An O atom (neighbours Zn at 1.88 Å (which has 4 O), Zn at 2.02 Å (4 O), Zn at 2.02 Å (4 O), In at 2.30 Å (4 O); 2.54 Å from the defect) at an O vacancy holding two H (charge 0; as two H on metals; the missing O was bonded to 2 In, 1 Ga and 1 Zn; nearest metals In at 2.1 Å, Zn at 2.2 Å, Ga at 2.3 Å, In at 2.6 Å and Zn at 3.0 Å) in am-InGaZnO$_{4}$ was studied in LAK on r2SCAN geometries (remark: such values missed their lab check; a learned potential made the glass), where its quadrupole coupling C_Q of ¹⁷O equals 2.97 MHz and its field-gradient asymmetry η equals 0.76.